Computed values

According to r2SCAN+rVV10, the reaction Nb-O + NH3 → Nb-NH2 + H-O of one molecule with one Nb-O bond in amorphous phase of Nb2O5 (one site picked for a low-lying product, d(Nb–O) = 1.86 Å, ∠Nb–O–Nb = 110°, attacked Nb bound to 5 O, leaving O to 2 Nb) (remark: barely checked against measurements; a learned potential made the glass; other bonds change too; probably about 0.2 eV too low, to judge by coupled cluster on molecules; the search is unsure in glasses with a metal; the attacked bond doesn't fully break; counted from a lower form of the glass) has a saddle-point energy (isolated molecule + pristine glass taken as zero) of 0.15 eV.

According to rev-vdW-DF2 on r2SCAN+rVV10 geometries, the reaction Te-O + H2O → Te-OH + H-O of one molecule with one Te-O bond in amorphous TeO2 (lowest found in a search over such bonds) (remark: barely checked against measurements; a learned potential made the glass; probably about 0.2 eV too low, to judge by coupled cluster on molecules; the molecule may have easier ways to react; a higher saddle may lie on the way) has a saddle-point energy (isolated molecule + pristine glass taken as zero) of 0.03 eV.